First-principles data

r²SCAN gives GaIn$_3$Ca$_2$ (space group P3m1) an incompressibility of 47 GPa.
r²SCAN gives PdSiSb (space group P2$_1$/c) an incompressibility of 110 GPa.
r²SCAN gives Nd2InGe2 (space group P4/mbm) an incompressibility of 68 GPa.
r²SCAN gives Pd$_8$Sc (space group I4/mmm) an incompressibility of 173 GPa.
r²SCAN predicts that PtCuZnAl (space group F-43m) has an incompressibility of 169 GPa.
r²SCAN predicts that NaFeAlH6 (space group P312) has an incompressibility of 52 GPa.
r²SCAN predicts that SnO$_4$Se (space group Ima2) has an incompressibility of 62 GPa.
r²SCAN predicts that TiAg$_2$BaS$_4$ (space group I222) has an incompressibility of 41 GPa.
r²SCAN gives P$_2$TeO$_7$ (space group P$\bar{1}$) an incompressibility of 30 GPa.
r²SCAN predicts that Sc4NiCu3 (space group P4/mmm) has an incompressibility of 101 GPa.
r²SCAN predicts that ZrCuRbS$_3$ (space group Cmcm) has an incompressibility of 44 GPa.
r²SCAN predicts that Zr3GeN (space group Cmcm) has an incompressibility of 166 GPa.
r²SCAN predicts that Ir$_2$CoSc$_3$ (space group P$\bar{3}$m1) has an incompressibility of 151 GPa.
r²SCAN gives Rh3Pt2Ga3 (space group Immm) an incompressibility of 215 GPa.
r2SCAN+rVV10 gives TiUCsTe$_5$ (space group Pmma) an incompressibility of 26 GPa.
r2SCAN+U+rVV10 predicts that MnBiNaCl$_6$ (space group P$\bar{3}$1c) has an incompressibility of 26 GPa.